{"compound": "reaction IrCp(CO)* → Ir(Cp)* + CO* on Ir(100)", "method": "rev-vdW-DF2", "remark": "this method missed its lab check; an adsorbate's ring lies on the surface, and has nearly left its metal; an earlier saddle may be higher", "activation barrier from the adsorbed reactant [eV]": 0.38}